Within transition-state theory on PBEsol with r2SCAN+rVV10's prefactor, one Pt atom adsorbed on the Cu(110) slab with an applied equibiaxial tensile strain of 3% (remark: not checked against measurements; the adatom is metastable, as it's lower once it enters or rearranges the surface) is found to have a jump rate per path along the easiest diffusion direction at 25 °C of 9100 s⁻¹, a jump rate per path along the easiest diffusion direction at 100 °C of 420000 s⁻¹, a jump rate per path along the easiest diffusion direction at 250 °C of 3.3e+07 s⁻¹ and a jump rate per path along the easiest diffusion direction at 400 °C of 3.7e+08 s⁻¹. a single Pd adatom on Ni(100) was studied in transition-state theory on RPBE (remark: the same calculation in r2SCAN+rVV10 missed its lab check on barriers), where its jump rate per path along the easiest diffusion direction at 25 °C equals 50 s⁻¹, its jump rate per path along the easiest diffusion direction at 100 °C equals 7200 s⁻¹, its jump rate per path along the easiest diffusion direction at 250 °C equals 2.1e+06 s⁻¹ and its jump rate per path along the easiest diffusion direction at 400 °C equals 4.8e+07 s⁻¹. Within transition-state theory on r2SCAN+rVV10, an isolated bismuth adatom on Ru(0001) at full hydrogen coverage of the fcc hollows (remark: this method missed its lab check on barriers; the prefactor is assumed, and may be tenfold off) is found to have a jump rate per path along the easiest diffusion direction at 25 °C of 8.1e-05 s⁻¹, a jump rate per path along the easiest diffusion direction at 100 °C of 0.25 s⁻¹, a jump rate per path along the easiest diffusion direction at 250 °C of 2600 s⁻¹ and a jump rate per path along the easiest diffusion direction at 400 °C of 470000 s⁻¹.